{"compound": "Ba2CaIr", "space_group": "Immm", "method": "r²SCAN+rVV10", "average Bader charge of Ba [e]": 0.88, "average Bader charge of Ca [e]": 0.66, "average Bader charge of Ir [e]": -2.42}
{"compound": "Al4SiC4", "space_group": "P63mc", "method": "DFT (r2SCAN)", "average Bader charge of Al [e]": 2.38, "average Bader charge of Si [e]": 2.75, "average Bader charge of C [e]": -3.07}
{"compound": "ZnRu2Hf3", "space_group": "P4/mmm", "method": "DFT (r2SCAN)", "average Bader charge of Hf [e]": 1.46, "average Bader charge of Ru [e]": -1.66, "average Bader charge of Zn [e]": -1.06}
{"compound": "Cr8Ta3Ti", "space_group": "P3m1", "method": "DFT (r2SCAN)", "average Bader charge of Ti [e]": 1.35, "average Bader charge of Ta [e]": 0.66, "average Bader charge of Cr [e]": -0.42}
{"compound": "Ag6CaBa12", "space_group": "Im-3", "method": "DFT (r2SCAN)", "average Bader charge of Ba [e]": 0.84, "average Bader charge of Ca [e]": -1.39, "average Bader charge of Ag [e]": -1.36}
{"compound": "Mg5Ni4Cu", "space_group": "P4/mmm", "method": "DFT (r2SCAN)", "average Bader charge of Mg [e]": 1.56, "average Bader charge of Ni [e]": -1.60, "average Bader charge of Cu [e]": -1.40}
{"compound": "C13H9NO2", "space_group": "P2_1", "method": "r²SCAN+rVV10", "average Bader charge of C [e]": 0.24, "average Bader charge of H [e]": 0.08, "average Bader charge of O [e]": -1.19, "average Bader charge of N [e]": -1.39}
{"compound": "ZnLaGeO", "space_group": "P4/nmm", "method": "DFT (r2SCAN)", "average Bader charge of La [e]": 1.98, "average Bader charge of Zn [e]": 0.16, "average Bader charge of Ge [e]": -0.79, "average Bader charge of O [e]": -1.35}
{"compound": "La2MgMnO6", "space_group": "R-3", "method": "r²SCAN+U", "average Bader charge of La [e]": 2.15, "average Bader charge of Mg [e]": 1.75, "average Bader charge of Mn [e]": 2.00, "average Bader charge of O [e]": -1.34}
{"compound": "CaCdUF8", "space_group": "I-4m2", "method": "r²SCAN+U", "average Bader charge of Ca [e]": 1.71, "average Bader charge of Cd [e]": 1.55, "average Bader charge of U [e]": 2.90, "average Bader charge of F [e]": -0.77}
{"compound": "Al5Ni2Ba", "space_group": "Immm", "method": "DFT (r2SCAN)", "average Bader charge of Ba [e]": 1.13, "average Bader charge of Ni [e]": -3.37, "average Bader charge of Al [e]": 1.12}
{"compound": "MoV5Sb2", "space_group": "P-4m2", "method": "DFT (r2SCAN)", "average Bader charge of V [e]": 0.56, "average Bader charge of Mo [e]": -0.39, "average Bader charge of Sb [e]": -1.20}
{"compound": "Ga3Pt4Ba2Ge", "space_group": "P-4m2", "method": "DFT (r2SCAN)", "average Bader charge of Ba [e]": 1.31, "average Bader charge of Pt [e]": -1.09, "average Bader charge of Ga [e]": 0.50, "average Bader charge of Ge [e]": 0.25}
{"compound": "Ba2Ag4In3Sn", "space_group": "P-4m2", "method": "DFT (r2SCAN)", "average Bader charge of Ba [e]": 1.29, "average Bader charge of Ag [e]": -0.60, "average Bader charge of In [e]": 0.01, "average Bader charge of Sn [e]": -0.21}
{"compound": "MgCd2OsO6", "space_group": "P21/c", "method": "DFT (r2SCAN)", "average Bader charge of Mg [e]": 1.77, "average Bader charge of Cd [e]": 1.35, "average Bader charge of Os [e]": 2.56, "average Bader charge of O [e]": -1.17}
{"compound": "HfIn2S3", "space_group": "P2_1/m", "method": "r²SCAN+rVV10", "average Bader charge of In [e]": 0.65, "average Bader charge of Hf [e]": 2.22, "average Bader charge of S [e]": -1.17}
{"compound": "Pt2Y6S", "space_group": "P2_1/c", "method": "DFT (r2SCAN)", "average Bader charge of Y [e]": 1.27, "average Bader charge of Pt [e]": -2.96, "average Bader charge of S [e]": -1.71}
{"compound": "RbFeCrTe3", "space_group": "P21/m", "method": "r²SCAN+rVV10", "average Bader charge of Rb [e]": 0.79, "average Bader charge of Fe [e]": 0.58, "average Bader charge of Cr [e]": 1.02, "average Bader charge of Te [e]": -0.79}
{"compound": "HfZrCu4Al2", "space_group": "P-6m2", "method": "DFT (r2SCAN)", "average Bader charge of Hf [e]": 1.59, "average Bader charge of Zr [e]": 1.55, "average Bader charge of Cu [e]": -1.40, "average Bader charge of Al [e]": 1.23}
{"compound": "Ca6SiN2", "space_group": "C2/m", "method": "r²SCAN+rVV10", "average Bader charge of Ca [e]": 1.28, "average Bader charge of Si [e]": -2.96, "average Bader charge of N [e]": -2.17}
{"compound": "PaRbBr5", "space_group": "C2/c", "method": "r²SCAN+rVV10", "average Bader charge of Rb [e]": 0.87, "average Bader charge of Pa [e]": 2.31, "average Bader charge of Br [e]": -0.64}
{"compound": "PtPd6Sc2", "space_group": "Fmmm", "method": "DFT (r2SCAN)", "average Bader charge of Sc [e]": 1.64, "average Bader charge of Pd [e]": -0.41, "average Bader charge of Pt [e]": -0.84}
{"compound": "C9H13Cl2NO2", "space_group": "P21", "method": "r²SCAN+rVV10", "average Bader charge of C [e]": 0.39, "average Bader charge of H [e]": 0.04, "average Bader charge of O [e]": -1.20, "average Bader charge of N [e]": -1.27, "average Bader charge of Cl [e]": -0.19}
{"compound": "Pd4Ca3Sr3", "space_group": "Amm2", "method": "DFT (r2SCAN)", "average Bader charge of Sr [e]": 0.98, "average Bader charge of Ca [e]": 1.30, "average Bader charge of Pd [e]": -1.70}
{"compound": "C21H10BrClMnNO4", "space_group": "P-1", "method": "r²SCAN+rVV10", "average Bader charge of N [e]": -1.28, "average Bader charge of H [e]": 0.09, "average Bader charge of Mn [e]": 1.22, "average Bader charge of C [e]": 0.23, "average Bader charge of O [e]": -1.19, "average Bader charge of Br [e]": -0.58}
{"compound": "K2Fe2O9As2", "space_group": "Pnma", "method": "r²SCAN+U", "average Bader charge of K [e]": 0.89, "average Bader charge of Fe [e]": 1.97, "average Bader charge of As [e]": 2.80, "average Bader charge of O [e]": -1.26}
{"compound": "Au2Cu6Rh", "space_group": "P6/mmm", "method": "DFT (r2SCAN)", "average Bader charge of Rh [e]": -0.31, "average Bader charge of Cu [e]": 0.19, "average Bader charge of Au [e]": -0.41}
{"compound": "In2TaTi5", "space_group": "I4/mmm", "method": "DFT (r2SCAN)", "average Bader charge of Ti [e]": 0.76, "average Bader charge of Ta [e]": -1.68, "average Bader charge of In [e]": -1.05}
{"compound": "AlCu5Zr2", "space_group": "Pbam", "method": "DFT (r2SCAN)", "average Bader charge of Zr [e]": 1.50, "average Bader charge of Cu [e]": -0.90, "average Bader charge of Al [e]": 1.52}
{"compound": "NaH3Se2O6", "space_group": "P21/c", "method": "DFT (r2SCAN)", "average Bader charge of Na [e]": 0.90, "average Bader charge of H [e]": 0.65, "average Bader charge of Se [e]": 2.09, "average Bader charge of O [e]": -1.17}
{"compound": "In2IrRhMg4", "space_group": "P-6m2", "method": "DFT (r2SCAN)", "average Bader charge of Mg [e]": 1.51, "average Bader charge of Rh [e]": -2.64, "average Bader charge of Ir [e]": -3.13, "average Bader charge of In [e]": -0.14}
{"compound": "RuFe5Ta6", "space_group": "Cmmm", "method": "DFT (r2SCAN)", "average Bader charge of Ta [e]": 0.89, "average Bader charge of Fe [e]": -0.76, "average Bader charge of Ru [e]": -1.51}